r2SCAN meta-GGA predicts that BiIn [P4/nmm] (remark: doubtful: it relaxed to a cell whose proportions differ from the given one's by over 8%) has a lowest zone-centre optic mode frequency (negative when imaginary) of 40.88 cm-1. DFT (PBEsol) predicts that ClGeN₃ [P2₁/m] (with the lattice vectors of PbN₃Cl) has a lowest zone-centre optic mode frequency (negative when imaginary) of -138.2 cm-1, an average high-frequency dielectric constant of 4.818 and a n∞ (orientational average) of 2.195. DFT (PBEsol) predicts that F₄InKRb₂ [Pm] has a lowest zone-centre optic mode frequency (negative when imaginary) of -140.4 cm-1, an average high-frequency dielectric constant of 2.749 and a n∞ (orientational average) of 1.658. DFT-LDA gives HgSnCl6 [R-3] a lowest zone-centre optic mode frequency (negative when imaginary) of 46.31 cm-1.